Simulation summary

WC gives Zr3CN2 (No. 164) (remark: doubtful: it includes the strain energy of another functional's geometry) a ΔE relative to the P-6m2 configuration of -0.506 meV/atom.
DFT (r2SCAN) predicts that AuAgCa2As2 (No. 51) has a ΔE relative to the P-6m2 configuration of 4.751 meV/atom.